| compound | system | method | remark | ΔE_seg from a substitutional site in bulk CuAl2 (negative = attractive) [eV] |
|---|---|---|---|---|
| Ge replacing Cu at the (112)[1-10] STGB in θ-CuAl2 | substituting on the most open Cu site, one solute atom per 0.83 nm² | r2SCAN | not checked against measurements | 0.02 |